Calculated properties

crystal  case  functional  remark  transition-state destabilisation relative to the clean surface, both energies referenced to the gas (positive = less stable) [eV]
step NH3* → NH2* + H* on hfac-precovered Rh(111) (1.3 hfac/nm²)  1.57 nm² cell, hfac: hexafluoroacetylacetonate  optB88-vdW//rev-vdW-DF2  the same calculation in rev-vdW-DF2 missed its lab check on clean surfaces' barriers; the clean surface's cell may differ in width  -0.17
the reaction MoOCl4* + B* → MoOCl3* + BCl* on Mo(321) precovered with 16.2 B per nm²  1.11 nm² cell  r2SCAN+rVV10//rev-vdW-DF2  the same calculation in rev-vdW-DF2 missed its lab check on clean surfaces' barriers; the surface itself rearranges; the search may have missed a lower arrangement of the layer; the clean surface's value is doubtful  3.46
the reaction SiH2Cl2* → SiHCl2* + H* on Ni/Si-terminated NiSi(111) precovered with 1.9 Me-amd per nm²  1.54 nm² cell, Me-amd: N,N'-dimethylacetamidinate  r2SCAN+rVV10//rev-vdW-DF2  the same calculation in rev-vdW-DF2 missed its lab check on clean surfaces' barriers; the barrier may be too high, as the path starts above the reactants' lowest state; the layer rearranges into a higher form than its reference, and a lower one may exist; the search may have missed a lower arrangement of the layer; the saddle is mainly another motion than the bond's breaking; the clean surface's cell may differ in width  0.20
the reaction Ir(EtCp)(chd)* → Ir(cyclo[CH2CHCHCHCHCH])(EtCp)* + H* on Ir(111) precovered with 3.7 NH per nm²  1.61 nm² cell, chd: 1,3-cyclohexadiene  optB88-vdW//rev-vdW-DF2  the same calculation in rev-vdW-DF2 missed its lab check on clean surfaces' barriers; the layer has a lower arrangement that the search missed; the search may have missed a lower arrangement of the layer; it binds differently on the clean surface  0.77
Si3H8* → SiH3SiH2* + SiH3* over RhSi(011) in the MnP structure type (b < a < c), Si-terminated, carrying 12.6 Si/nm²  simulation cell of 1.58 nm² in the surface plane  RPBE//rev-vdW-DF2  the search may have missed a lower arrangement of the layer; it binds differently on the clean surface; the clean surface's value is doubtful  0.35
surface reaction RuO4_ads → RuO3_ads + O_ads on Ru(0001) with 5.9 × 10¹⁴ cm⁻² of preadsorbed CH3  simulation cell of 1.02 nm² in the surface plane  r2SCAN+rVV10//rev-vdW-DF2  the same calculation in rev-vdW-DF2 missed its lab check on clean surfaces' barriers; the clean surface's value is doubtful  1.06
reaction Co(tmeda)Cl2* → Co(CH3N(CH3)CH2CHN(CH3)CH3)Cl2* + H* on Si-terminated CoSi2(111) precovered with 6.1 Co per nm²  1.49 nm² cell, tmeda: tetramethylethylenediamine  rev-vdW-DF2  this method missed its lab check on clean surfaces' barriers; the barrier may be too high, as the path starts above the reactants' lowest state; the clean surface was searched harder than the layer; the clean surface's value is doubtful  0.25
the reaction Si2Cl6* → 2 SiCl3* on Si-terminated C54-TiSi2(111) precovered with 3.7 N(CH3)2 per nm²  1.36 nm² cell  RPBE//rev-vdW-DF2  only an estimate, as no saddle converged; the clean surface's value is doubtful; it binds differently on the clean surface  0.76
reaction Al(CH3CH(CH2)CH3)3* → Al(CH3CH(CH2)CH3)2* + CH3CH(CH2)CH3* on Al-terminated RuAl(100) precovered with 2.5 (Cp) per nm²  simulation cell of 1.61 nm² in the surface plane  RPBE//rev-vdW-DF2  the clean surface was searched harder than the layer; it binds differently on the clean surface  1.90
Co(CH2CHCH2)(CO)3* → Co(CH2CHCH2)(CO)2* + CO* on the (100) face of CoSi, Co/Si-terminated, with 15.4 H nm⁻² preadsorbed  simulation cell of 1.56 nm² in the surface plane  RPBE//rev-vdW-DF2  the clean surface's value is doubtful  1.33
reaction H2* → 2 H* on Si-terminated IrSi(011) (axes b < a < c) precovered with 15.3 Si per nm²  simulation cell of 1.57 nm² in the surface plane  optB88-vdW//rev-vdW-DF2  the same calculation in rev-vdW-DF2 missed its lab check on clean surfaces' barriers; the layer is metastable; the clean surface was searched harder than the layer; the clean surface's value is doubtful  0.14
reaction Sc(acac)3* → Sc(acac)2* + acac* on Al/Sc-terminated Al3Sc(111) precovered with 4.9 CH3 per nm²  2.03 nm² cell, acac: acetylacetonate  optB88-vdW//rev-vdW-DF2  the same calculation in rev-vdW-DF2 missed its lab check on clean surfaces' barriers; DFT didn't follow the whole path; it binds differently on the clean surface  1.69
AlH(CH3)2* → Al(CH3)2* + H* on I-precovered, Al-terminated Al3Ta(110) (5.7 I/nm²)  simulation cell of 1.4 nm² in the surface plane  RPBE//rev-vdW-DF2  it binds differently on the clean surface  0.62
SiHCl3* → SiHCl2* + Cl* over Si-terminated tetragonal WSi2(112) in the presence of 9.6 CO per nm²  simulation cell of 1.24 nm² in the surface plane  RPBE//rev-vdW-DF2  the layer has a lower arrangement that the search missed; the surface itself rearranges; counts from the reactant's rearranged layer; the top may be too high, as its layer is in a higher form than the reactant's; the search may have missed a lower arrangement of the layer; may include a further rebuilding of the surface; the layer is metastable; it binds differently on the clean surface  1.53
reaction Ni(Me-amd)2* → Ni(CH3NC(CH3)NCH2)(Me-amd)* + H* on Al/Ni-terminated NiAl(110) precovered with 12.2 Al per nm²  1.64 nm² cell, Me-amd: N,N'-dimethylacetamidinate  optB88-vdW//rev-vdW-DF2  the same calculation in rev-vdW-DF2 missed its lab check on clean surfaces' barriers; the surface itself rearranges; the clean surface was searched harder than the layer; it binds differently on the clean surface  -0.97
reaction SiH3CH3* → CH3* + SiH3* on Si-terminated tetragonal MoSi2(112) precovered with 3.6 (Cp) per nm²  simulation cell of 1.65 nm² in the surface plane  optB88-vdW//rev-vdW-DF2  the same calculation in rev-vdW-DF2 missed its lab check on clean surfaces' barriers; the barrier may be too high, as the path starts above the reactants' lowest state; the layer rearranges into a higher form than its reference, and a lower one may exist; the search may have missed a lower arrangement of the layer; the clean surface was searched harder than the layer; the clean surface's cell may differ in width; it binds differently on the clean surface  1.32